compound	system	method	remark	ligand-uptake reaction energy [eV]
bare amorphous Al2O3 surface	reaction AlCl3* + NH3(g) → AlCl3(NH3)* at a top Al atom (originally bonded to 3 O), 1.11 nm^2 surface supercell	r2SCAN+rVV10	not checked against measurements; a state may be metastable; one patch of a glass that a learned potential made	-0.96